Calculated properties

## tetragonal Ca3PtO4 in I4/mmm
DFT-PBEsol results
softest optical mode frequency at q = 0 (negative if unstable): -165.5 cm⁻¹
mean high-frequency relative permittivity: 5.160
direction-averaged n(0): 2.272
refractive index difference ne − no: -0.202

## tetragonal Ti3InZn2 in P4/mmm
DFT-PBEsol results
softest optical mode frequency at q = 0 (negative if unstable): 87.21 cm⁻¹
ρab (phonon-limited, 300 K): 22.85 μΩ·cm
phonon resistivity ρph parallel to c at T = 300 K: 46.30 μΩ·cm
electron-phonon coupling constant λ: 0.317
electron mean free path (EMFP) at 300 K: 4.534 nm

## rhombohedral MgHgZn2S4 in R3m, +1.2% equibiaxial strain in (0001)
PET-MAD-S 1.6+D3(BJ) (machine-learned potential) results
softest optical mode frequency at q = 0 (negative if unstable): 27.86 cm⁻¹

## AlB2-type TaB2 in P6/mmm
hybrid DFT (HSE06) results
softest optical mode frequency at q = 0 (negative if unstable): 408.4 cm⁻¹

## tetragonal Cs2CaI4 in I4/mmm, -0.8% equibiaxial strain in (001)
DFT-PBEsol results
softest optical mode frequency at q = 0 (negative if unstable): 16.80 cm⁻¹
mean high-frequency relative permittivity: 3.280
direction-averaged n(0): 1.811
refractive index difference ne − no: -0.013

## orthorhombic Rh2Ni2Mg3In in Fmmm, -3% equibiaxial strain in (100)
DFT-PBEsol results
softest optical mode frequency at q = 0 (negative if unstable): 39.67 cm⁻¹

## TiZrSnS6 in Cm, -1.6% biaxial strain in the (001) plane
rVV10 results
softest optical mode frequency at q = 0 (negative if unstable): -42.04 cm⁻¹

## TlSe-type KInS2
DFT-PBEsol results
softest optical mode frequency at q = 0 (negative if unstable): 74.50 cm⁻¹
mean high-frequency relative permittivity: 5.149
direction-averaged n(0): 2.269
refractive index difference ne − no: 0.320